First-principles data

PBE gives Ir3NiSi4 (space group R3) a volume per atom of 13.1 Å3/atom.
PBEsol gives SrZrO3 (strontium zirconate) (space group P63/mmc, no. 194) a directional harmonic mean hole mass ⟨1/mh*⟩⁻¹ of 1.578 m_e.
revPBE predicts that WMo2ReS8 (space group Pmm2) (+1% uniaxial strain along [100]) has a DOS within ~0.4 eV of EF of 0.253 states/eV per atom.
PBEsol predicts that Hf2SnGeO8 (space group Immm) has a transverse sound velocity vt of the polycrystalline aggregate of 3.548 km/s and a θD from elastic constants of 521.0 K.
PBEsol gives ordered Ge0.1Si0.9 (space group R3m, no. 160) (-0.8% uniaxial strain along [0001]) a volume per atom of 20.2 Å3/atom.
PBEsol predicts that NbP (niobium phosphide) (space group I41md, no. 109) (+0.5% biaxial strain in the (001) plane) has a volume per atom of 15.7 Å3/atom.
PBE predicts that Pd2Pt2Co3 (space group I4/mmm, no. 139) (on the lattice of Co3Pt2Ni2) has a mean nearest-neighbour (NN) spacing of 2.508 Å and an average distance from the Pd site to its 12 nearest neighbors of 2.700 Å.
LDA predicts that SnGaGe2 (space group Pmm2) has a volume per atom of 20.1 Å3/atom.
SevenNet-0+D3(BJ) (machine-learned potential) predicts that PdNa2F6 (space group Fm-3m, no. 225) has a volume per atom of 13.7 Å3/atom.
rigid-ion Morse (force field) predicts that BaAl2TiO6 (space group P4/mmm) has a volume per atom of 10.7 Å3/atom.
rigid-ion Morse (force field) gives Ba2ZrSnO6 (space group P4/mmm) a volume per atom of 14.4 Å3/atom.
PBEsol gives CsCl-type CuY (at 2 GPa) a volume per atom of 19.6 Å3/atom.
PBE gives PdNi (space group P-3m1, no. 164) (-1.5% uniaxial strain along [11-20]) a volume per atom of 13.2 Å3/atom.
PBE gives Ba2SrHfTi2O9 (space group Cmmm) (-1% biaxial strain in the (001) plane) a strain energy Es of 3.079 meV/atom and a ⟨σ∥⟩ (tension positive) of -3.513 GPa.
rSCAN gives a sheet of C (+3% biaxial strain in its plane) a strain energy Es of 58.84 meV/atom and a mean normal membrane stress (tension positive) of 11.33 N/m.
WC predicts that δ-tungsten mononitride (space group P-6m2, no. 187) (+2% biaxial strain in the (0001) plane) has a DOS within ~0.2 eV of EF of 0.508 states/eV per atom, an average Fermi velocity of 6.989 10⁵ m/s and a ⟨σ∥⟩ (tension positive) of 12.02 GPa.
PET-MAD-S 1.6 (machine-learned potential) predicts that HgPb2Se3 (space group P-3m1, no. 164) has a volume per atom of 27.5 Å3/atom.
PBE gives TaGa (space group Cmmm, no. 65) a calculated density of 12.42 g/cc, a mean nearest-neighbour (NN) spacing of 2.775 Å, a length of lattice vector a of 3.592 Å, a lattice parameter b of 4.410 Å, a cell length c of 4.232 Å and an average distance from the Ga site to its 12 nearest neighbors of 2.892 Å.
LAK predicts that Sn2AlLiO6 (space group Pmm2, no. 25) (remark: doubtful: it includes the strain energy of another functional's geometry) has an enthalpy of formation of -2.04 eV/atom.
PBEsol gives AlTaO4 (aluminum tantalate) (space group C2/c, no. 15) a ΔE relative to P-4m2 of -151.9 meV/atom.
PET-MAD-S 1.6 (machine-learned potential) gives cubic perovskite lithium barium fluoride an enthalpy of formation of -3.84 eV/atom.
RPBE gives ordered MgS0.5Te0.5 (space group R3m, no. 160) a C33 of 66.45 GPa, a C44 of 12.55 GPa, an isotropic Poisson ratio (VRH) of 0.319, a longitudinal acoustic velocity (polycrystalline average) of 4.434 km/s, a transverse sound velocity vt of the polycrystalline aggregate of 2.284 km/s and a θD from elastic constants of 245.5 K.
PBE+D3(BJ) predicts that BiSbI (space group Cm) has a calculated density of 7.316 g/cc, a mean nearest-neighbour (NN) spacing of 2.951 Å, a length of lattice vector a of 19.68 Å, a lattice parameter b of 4.276 Å, a cell length c of 13.05 Å and a lattice parameter β (conventional cell) of 130.8 deg.
r2SCAN predicts that V2FeRb2O7 (space group P-421m, no. 113) has a highest spin moment of any atom of 3.610 μB.